Computed values

Formula  System  Theory  Remark  Solution energy (from the free gas, negative if bound) [eV]
fluorosilicate glass (SiOF) with 7% F (modelled as Si36F8O68)  one NO molecule, at one cell's lowest site, centred 3 Å from the nearest atom of the undisturbed glass, closest contact N to O 3.03 Å  PBE0-D3(BJ) on r2SCAN+rVV10 geometries  not checked against measurements; the glass is a bond-switching model; the search can miss sites where the gas takes an electron or reacts  -0.27